{"formula": "ferroelectric LiNbO3", "sg": "R3c", "case": "interstitial Ni", "xc": "DD-RSH-CAM", "remark": "a further charge may be stable; a lower state may be missing; this method missed its lab check", "most positive thermodynamically stable charge state [e]": 4, "lowest stable charge state [e]": 0.00}
{"formula": "beta-silicon nitride", "case": "H interstitial defect (H(i))", "xc": "DD-RSH-CAM", "remark": "a lower state may be missing; this method missed its lab check", "most positive thermodynamically stable charge state [e]": 1, "lowest stable charge state [e]": -1}
{"formula": "Al3 N4 Y1", "sg": "Cm, no. 8", "case": "Sb-for-Al substitution (Sb(Al)), alloy with ordered site occupancy, 2a crystallographic site with 4 adjacent nitrogen atoms, 1.96 Å away on average", "xc": "r2SCAN with HSE06 band edges", "remark": "a further charge may be stable", "most positive thermodynamically stable charge state [e]": 2, "lowest stable charge state [e]": -2}
{"formula": "B adsorbed on free-standing single-layer 2H-WS2", "xc": "dielectric-dependent range-separated hybrid r2SCAN", "maximum stable defect charge q_max [e]": 1, "most negative stable charge state [e]": -1}
{"formula": "2H-molybdenum disulphide", "case": "Nb-for-Mo substitution (Nb(Mo))", "xc": "r2SCAN+rVV10 with HSE06 band edges", "remark": "a further charge may be stable; this method missed its lab check", "most positive thermodynamically stable charge state [e]": 0.00, "lowest stable charge state [e]": -1}
{"formula": "copper(I) oxide (Cu2O)", "sg": "Pn-3m, no. 224", "case": "Mo-for-Cu substitution (Mo(Cu))", "xc": "hybrid DFT (HSE06)", "most positive thermodynamically stable charge state [e]": 2, "lowest stable charge state [e]": -1}
{"formula": "silicon carbodiimide nitride (Si2CN4)", "sg": "Aea2, no. 41", "case": "In-for-Si substitution (In(Si))", "xc": "r2SCAN with HSE06 band edges", "remark": "a further charge may be stable; this method missed its lab check", "most positive thermodynamically stable charge state [e]": 0.00}
{"formula": "rhombohedral yttrium oxyfluoride", "sg": "R-3m, no. 166", "case": "P-for-O substitution (P(O))", "xc": "r2SCAN with HSE06 band edges", "remark": "a further charge may be stable; this method missed its lab check", "most positive thermodynamically stable charge state [e]": 5, "lowest stable charge state [e]": -1}